First-principles data

DFT-r2SCAN predicts that a Ga atom (bonded to 5 O; 3.74 Å from the defect) at an O vacancy (charge 0; the missing O was bonded to 2 In and 2 Ga; nearest metals In at 1.8 Å, Ga at 1.8 Å, In at 2.1 Å, Ga at 2.3 Å and Ga at 3.7 Å) in amorphous indium-gallium oxide (2:1 In:Ga) (remark: such values missed their lab check; a learned potential made the glass) has a quadrupole coupling C_Q of ⁷¹Ga of 15.6 MHz and a field-gradient asymmetry η of 0.89.
LAK on r²SCAN geometries predicts that a Ga atom (bonded to 5 O; to 4 O without the defect; 2.40 Å from the defect) at interstitial H (charge +1; as a hydroxyl; nearest metals Ga at 2.3 Å, Ga at 2.4 Å, Ga at 2.6 Å, Ga at 3.3 Å and Ga at 3.3 Å) in amorphous gallium-zinc oxide (2:1 Ga:Zn) (remark: such values missed their lab check; a learned potential made the glass) has a quadrupole coupling C_Q of ⁷¹Ga of -10.9 MHz.
LAK on r²SCAN geometries predicts that a Ga atom (bonded to 4 O; 3.90 Å from the defect) at interstitial H (charge -1; as H on metal; nearest metals Ga at 1.6 Å, Ga at 2.3 Å, Ga at 2.4 Å, Ga at 2.8 Å and Ga at 3.0 Å) in amorphous indium-gallium oxide (1:5 In:Ga) (remark: such values missed their lab check; a learned potential made the glass; usually not the lowest form at this charge) has a quadrupole coupling C_Q of ⁷¹Ga of -8.4 MHz.
r²SCAN with semicore states gives a Ga atom (bonded to 4 O at 1.77 to 1.95 Å) in amorphous Ga2O3 (defect-free, quenched sample 7) (remark: such values missed their lab check; a learned potential made the glass; the sign means little, as η is near 1) a quadrupole coupling C_Q of ⁷¹Ga of 25.6 MHz.
LAK on r²SCAN geometries predicts that a Ga atom (bonded to 4 O; 3.68 Å from the defect) at an O vacancy holding one H (charge -1; as H on metal; the missing O was bonded to 2 In and 2 Ga; nearest metals In at 1.8 Å, Ga at 2.0 Å, In at 2.1 Å, Ga at 2.5 Å and Ga at 3.7 Å) in amorphous In-Ga oxide (In:Ga = 1:2) (remark: such values missed their lab check; a learned potential made the glass; metals trap two of the electrons, and in HSE06 such forms are almost never as stable as charge +1) has a quadrupole coupling C_Q of ⁷¹Ga of 11.2 MHz.
r²SCAN with semicore states gives a Ga atom (bonded to 4 O at 1.82 to 1.97 Å) in a-In–Ga–Zn–O with cation ratio In:Ga:Zn = 2:3:1 (pristine, quenched model 6) (remark: such values missed their lab check; a learned potential made the glass) a quadrupole coupling C_Q of ⁷¹Ga of 28.4 MHz.
r²SCAN with semicore states gives a Ga atom (bonded to 4 O at 1.80 to 1.89 Å) (the 2nd highest in coupling of 3 such) in amorphous gallium-zinc oxide (5:1 Ga:Zn) (pristine, quenched model 7) (remark: such values missed their lab check; a learned potential made the glass) a quadrupole coupling C_Q of ⁷¹Ga of 23.1 MHz.
HSE06 on r²SCAN geometries predicts that a Ga atom (bonded to 4 O; 3.38 Å from the defect) at an O vacancy with one H 2.5 Å away (charge +1; as H on metal; the missing O was bonded to 3 Ga; the metals nearest to the vacant site are Ga at 1.8 Å, Ga at 2.2 Å, Ga at 2.3 Å, Zn at 2.8 Å and Ga at 3.1 Å) in a-In–Ga–Zn–O with cation ratio In:Ga:Zn = 1:4:1 (remark: such values missed their lab check; a learned potential made the glass) has a quadrupole coupling C_Q of ⁷¹Ga of -14.0 MHz.
HSE06 on r²SCAN geometries gives a Ga atom (bonded to 4 O; 2.89 Å from the defect) at an O vacancy with one H 2.3 Å away (charge -1; as H on metal; the missing O was bonded to 2 In and 1 Ga; the metals nearest to the vacant site are Ga at 1.4 Å, In at 1.8 Å, In at 2.2 Å, Ga at 3.3 Å and Zn at 3.5 Å) in amorphous InGaZnO₄ cooled from the melt at 3 K/ps (remark: such values missed their lab check; a learned potential made the glass; metals trap two of the electrons, and in HSE06 such forms are almost never as stable as charge +1) a quadrupole coupling C_Q of ⁷¹Ga of 12.5 MHz.
LAK on r²SCAN geometries gives a Ga atom (bonded to 4 O; to 5 O without the defect; 2.26 Å from the defect) at an O vacancy holding one H (charge +1; as H on metal; the missing O was bonded to 1 Ga and 3 Zn; nearest metals Zn at 1.6 Å, Ga at 2.3 Å, Zn at 2.5 Å, Ga at 3.0 Å and Zn at 3.2 Å) in a-In–Ga–Zn–O with cation ratio In:Ga:Zn = 1:3:6 (remark: such values missed their lab check; a learned potential made the glass) a quadrupole coupling C_Q of ⁷¹Ga of 18.9 MHz.
r²SCAN with semicore states gives a Ga atom (bonded to 4 O at 1.80 to 1.88 Å) (the 2nd highest in coupling of 3 such) in amorphous Ga-Zn oxide (Ga:Zn = 1:2) (defect-free, quenched sample 4) (remark: such values missed their lab check; a learned potential made the glass) a quadrupole coupling C_Q of ⁷¹Ga of 15.9 MHz.